Crystal & Symmetry & Functional & Result \\
\hline
O3 Ru1 Tl1 & R$\bar{3}$ & HSE06 & calculated minimum vertical gap between the valence and conduction bands 2.16 eV; ρ 6.06 g/cm3 \\
BaPtCl$_6$ (barium hexachloroplatinate(IV)) & F$\bar{4}$3m & HSE06 & calculated minimum vertical gap between the valence and conduction bands 3.01 eV \\